Computed values

r2SCAN+rVV10 shifted to the HSE06 gap gives KAuI6 [P-1] a calculated E_onset − Eg of 0.36 eV, an absorption threshold for vertical transitions at α = 10 μm⁻¹ of 1.90 eV, an α_dir(589 nm) of 20 per μm and an ideal solar cell efficiency for a 0.5 μm thick absorber with direct absorption only of 21.7 %. r2SCAN+rVV10 shifted to the HSE06 gap gives C12H14N2O4Zn [P-1] a calculated E_onset − Eg of 0.00 eV, an absorption threshold for vertical transitions at α = 10 μm⁻¹ of 2.62 eV, an α_dir(589 nm) of 0.00 per μm and an ideal solar cell efficiency for a 0.5 μm thick absorber with direct absorption only of 10.9 %. r2SCAN shifted to the HSE06 gap gives Cu1 Ho1 Pb1 Se3 [#62] (remark: 4f levels left out) a calculated E_onset − Eg of 0.15 eV, an absorption threshold for vertical transitions at α = 10 μm⁻¹ of 2.69 eV, an α_dir(589 nm) of 0.00 per μm and an ideal solar cell efficiency for a 0.5 μm thick absorber with direct absorption only of 16.7 %. r2SCAN shifted to the HSE06 gap predicts that YCuOTe [P4/nmm] has a calculated E_onset − Eg of 0.63 eV, an absorption threshold for vertical transitions at α = 10 μm⁻¹ of 3.04 eV, an α_dir(589 nm) of 0.00 per μm and an ideal solar cell efficiency for a 0.5 μm thick absorber with direct absorption only of 5.7 %.